DFT results

* KTl2BS3 [P21/m]: r²SCAN+rVV10 field gradient Vzz (B) 2.28 ×10²¹ V/m², field gradient's asymmetry (B) 0.11, quadrupole coupling size (B) 2.24 MHz, highest NQR line (B) 1.12 MHz